Simulation summary

MgLa3O (Pm-3m), point defect V_La^{0}, periodic cell with 40 atoms; GGA-PBEsol; density of states within about 0.4 eV of the Fermi energy 0.895 states/eV per atom
NbPt5Pd2 (I4/mmm); r²SCAN; density of states within about 0.4 eV of the Fermi energy 0.805 states/eV per atom